DFT results

Crystal & Symmetry & Theory & ε_1 at 633 nm & Imaginary part of the dielectric function at 633 nm \\
\hline
Y2Ru2Si2B & No. 12 & r²SCAN & 8.1 & 13 \\
Sc3RuIr2 & No. 164 & r²SCAN & -6.2 & 14 \\
Ca5Au2Ga & No. 140 & r²SCAN & -8.8 & 11 \\
Zr3AuIn2 & No. 123 & r²SCAN & 0.48 & 15 \\
MgAg6Al2 & No. 136 & r²SCAN & -11 & 17 \\
Ti3N2 & R-3c & r²SCAN & 4.0 & 20 \\
Y6Ge3AsS2 & No. 12 & r²SCAN & 2.9 & 8.8 \\
Ru2ZnSb & No. 225 & r²SCAN & 9.7 & 15 \\
YCoGa4 & Pmma & r²SCAN & 4.8 & 28 \\
MgRh4Ir & C2/m & r²SCAN & -23 & 28 \\
Hf3Te2 & I4/mmm & r²SCAN+rVV10 & 8.0 & 9.1 \\
CuAl2 & No. 139 & r²SCAN & -23 & 13 \\
Ho2Al & No. 62 & r²SCAN & -0.08 & 18 \\
Ti2Ir5Si & No. 55 & r²SCAN & 24 & 28 \\
MgPdAu4 & C2/m & r²SCAN & -8.5 & 11 \\
LaMgCu & No. 51 & r²SCAN & -9.3 & 16 \\
SrIrSb2 & No. 71 & r²SCAN+rVV10 & 4.9 & 13 \\
Ca3LaSe4 & No. 139 & r²SCAN+rVV10 & 2.7 & 0.97 \\
NiCd & Fd-3m & r²SCAN & -11 & 17 \\
Sc3Cu2Cd & No. 123 & r²SCAN & -1.6 & 10 \\
MnCoRuAl & No. 216 & r²SCAN & 15 & 26 \\
W2RhIr2B5 & No. 44 & r²SCAN & 2.8 & 22 \\
YMoB3 & P21/m & r²SCAN & 3.5 & 18 \\
Ni4Cu2Zn3 & No. 12 & r²SCAN & -6.8 & 15 \\